DFT results

At the DFT (LDA) level, ZrBaSb₂O₈ [P-3m1] (using the BaZrP₂O₈ cell parameters) shows a computed direct gap Eg,dir of 2.641 eV.
According to LAK, dolomite-type BaB₂SnO₆ has a computed direct gap Eg,dir of 4.875 eV.
At the PET-OMat-S (machine-learned potential) level, InTlMgCl₄ [Cm] shows a volume of 29 A^3/atom.
At the DFT-r2SCAN level, Ni₂C [P-62m] shows a volume of 9 A^3/atom.